DFT results

HSE06 on r2SCAN geometries gives an O atom (bonded to 1 Ga and 2 Zn; 3.89 Å from the defect) at interstitial H (charge -1; as a hydroxyl; nearest metals Ga at 2.4 Å, Ga at 2.5 Å, Zn at 2.5 Å, Zn at 3.2 Å and In at 3.4 Å) in InGaZnO4 in a low-density amorphous state at 4.75 g/cm³ (remark: such values missed their lab check; a learned potential made the glass; metals trap two of the electrons, and in HSE06 such forms are almost never as stable as charge +1; includes a lasting rearrangement of the glass; the sign means little, as η is near 1) an oxygen-17 quadrupolar coupling C_Q of 3.86 MHz.